Simulation summary

According to DD-PBE0 on HSE06 geometries, interstitial Ir in β-Si3N4 (space group P63/m) (charge +2, spin 1/2, about Ci symmetry, nucleus: Si with 4 N at 1.72 to 1.81 Å, 3.45 Å from the atom with the most spin, mean of 2 alike) (remark: the isotropic part lacks core polarization) has an isotropic ²⁹Si hyperfine coupling a of 1.71 MHz and an axial ²⁹Si hyperfine coupling b (A∥ = a + 2b) of -0.29 MHz.
According to r²SCAN+rVV10, a surface O atom (bonded to Al, and to W of the adsorbate; 0.5 Å below the adsorbate-free surface's top heavy atom) beside the adsorbed product of the step O-H* + WF6 → O-WF5* + HF on amorphous Al2O3 with 7.2 OH per nm² (coverage 0.90 per nm²) (remark: one small patch, and a learned potential made the glass; the surface is metastable, as it has a lower form; the product may have lower forms) has a bond length O-Al of 1.89 Å and a bond length O-W (to the adsorbate) of 1.77 Å.
At the rev-vdW-DF2 level, O absorbed interstitially below the TiN(100) surface (1.4 O nm⁻², minimum-energy site for 2.15 Å ≤ depth ≤ 4.3 Å) shows a height of O above the clean surface's top atoms of -3.15 Å, a distance from O to the nearest Ti of 1.89 Å, a distance from O to the nearest N of 2.16 Å and a Bader charge of O of -1.09 e.
According to r²SCAN-D4/SMD//B3LYP-D4, HF-induced Si–Si bond scission in the silicon model cluster Si(SiH3)(OH)2–SiH3 in the aqueous phase (no additional explicit waters, 1 M etchant, direct pathway without adduct formation) (remark: this method missed its lab check; the change with temperature is unreliable) has a log10 of the Eyring rate per bond in s⁻¹ (80 °C, 1 mol/L of etchant) of -7.7.
At the r²SCAN ΔSCF on r²SCAN+rVV10 geometries level, an N atom (in C9H24HfN3; bonded to 2 C and Hf; one of 3 alike) of the adsorbed product of the step Hf(NEtMe)4 → Hf(NEtMe)3* + NEtMe* on bare α-quartz SiO2(0001) surface closed by Si–O–Si bridges (0.70 nm⁻² coverage) (remark: not checked against measurements; the product may have lower forms) shows a core-level N 1s binding-energy shift (relative to N bonded to 2 C and Hf in gaseous Hf(NEtMe)4) of 0.26 eV, an initial-state part of the N 1s shift (relative to N bonded to 2 C and Hf in gaseous Hf(NEtMe)4) of 0.79 eV and a final-state (screening) part of the N 1s shift (relative to N bonded to 2 C and Hf in gaseous Hf(NEtMe)4) of -0.53 eV.
According to B3LYP-D4/C-PCM, the third transition state in the aqueous cleavage of the Si-N bond of Si(NHSiH3)(NH2)2-NH2 (a cluster model of silicon nitride) by HO2⁻ (keeping its O-O bond) (3 further explicit waters, etchant at 1 mol/L, associative path; at this point: Si-N breaks) has a Si-N distance (bond to the leaving group) of 2.632 Å and a magnitude of the imaginary frequency of 100 cm-1.
At the HSE06 level, an As vacancy near the interface of HfO2 on GaAs(110) (0.9 Å into the GaAs from interface 1, the upper (110) face of GaAs against HfO2, at a site bonded to 3 Ga + 1 Hf) (remark: one site in one model) shows a net spin moment (charge state 0) of 1 μB, a shortest distance across the vacancy, Ga-Ga (charge state 0) of 2.59 Å and a largest Hirshfeld spin of one atom, on Ga (charge state 0) of 0.32 μB.
At the rev-vdW-DF2 level, the reaction Ni(tmeda)Cl2* → Ni(tmeda)Cl* + Cl* on Al/Ni-terminated NiAl(110) precovered with 7.3 CH3 per nm² (1.64 nm² cell, tmeda: tetramethylethylenediamine) (remark: this method missed its lab check on clean surfaces' barriers; only an estimate, as no saddle converged; it binds differently on the clean surface) shows an energy of the transition state less that on the clean surface, both relative to the gas of 0.88 eV.
According to LAK on r²SCAN geometries, an In atom (bonded to 6 O at 2.03 to 2.43 Å) in amorphous In-Ga-O with In:Ga = 1:5 (quenched sample no. 8, free of defects) (remark: such values missed their lab check, which had only other elements; a learned potential made the glass) has a quadrupole coupling C_Q of ¹¹⁵In of -306 MHz.
At the r²SCAN with a full core hole level, an O atom (neighbours Zn at 1.90 Å (which has 4 O), Zn at 2.02 Å (4 O), Zn at 2.04 Å (4 O), In at 2.07 Å (5 O); 2.38 Å from the defect) at an O vacancy (charge +2; the missing O was bonded to 2 In and 2 Zn; nearest metals Zn at 2.3 Å, Zn at 2.4 Å, In at 2.5 Å, In at 2.6 Å and Zn at 2.9 Å) in amorphous In-Zn oxide (In:Zn = 1:3) (1 eV broadening, energy scale calibrated to ZnO's measured peak) (remark: not checked against measurements; a learned potential made the glass) shows a peak cross-section of the O K-edge absorption (1st of 3 peaks) of 0.83 Mb, a peak cross-section of the O K-edge absorption (2nd of 3 peaks) of 0.74 Mb and a peak cross-section of the O K-edge absorption (3rd of 3 peaks) of 0.92 Mb.
At the rev-vdW-DF2 level, the band of the C-C stretch of CH3 bonded to C (mixed with the C-C stretch of C bonded to three C and Ru; the lower in wavenumber of 2 such; one mode per cell) at the reacting site after the step Ru(dmbd)(CO)3 → Ru(dmbd)(CO)2* + CO* (dmbd = 2,3-dimethylbutadiene) on clean Mo(110) (supercell cross-section 1.1 nm²) (remark: not checked against measurements; the product may have lower forms) shows an infrared intensity (per cell, field normal to the surface) of 2.0 km/mol.
According to r²SCAN+rVV10, the reaction Pd(THF)2* + 2 Cl* → Pd vacancy + PdCl2(THF)2(g) at a top Pd atom (originally bonded to 4 Cl) on α-PdCl2(110) (1.55 nm^2 surface supercell) (remark: not checked against measurements; a state may be metastable) has a desorption energy of the etch product of 3.43 eV.
At the HSE06 ΔSCF on r²SCAN+rVV10 geometries level, a Hf atom (bonded to 4 I, and to Ge of the surface) of intact adsorbed HfI4 on p(2×2) asymmetric-dimer reconstruction of clean Ge(100) (0.78 nm⁻² coverage) (remark: its lab check passed, but had no case like this; its calibration, in a metal, may not carry over; less sure, as electrons probably drifted into a level that the hole pulls down; less sure for a transition metal in a compound) shows a core-level Hf 4f7/2 binding energy (from the vacuum level of the adsorbate-free surface, calibrated to one measured line) of 21.52 eV.
At the PBEsol on r²SCAN geometries level, an extra Bi atom in amorphous W4N (relaxed from the largest voids, mean over sites) (remark: the same calculation in r2SCAN missed its lab check; a learned potential made the glass; the glass settled further at some sites; single hops understate the barrier to diffusion) shows a barrier of the easiest single hop of 1.94 eV and a solution energy at the easiest hop's saddle (against bulk Bi) of 4.96 eV.
According to rev-vdW-DF2, the reaction Zr(N(CH3)2)3(Cp)* + H* → Zr(N(CH3)2)3* + CpH* on Al-terminated D023-ZrAl3(110) (remark: this method missed its lab check; a lower path, on which other bonds change too, may exist; a lower minimum lies just before the saddle) has an activation barrier from the separately adsorbed reactants of 1.27 eV.
At the ωB97M-V//ωB97X-D3(BJ) level, the gas-phase dissociative electron attachment e⁻ + P(NH2)(NHtBu)2 → P(NH2)(NHtBu)⁻ + NHtBu (remark: not checked against measurements) shows a thermochemical threshold energy at 0 K of 2.79 eV.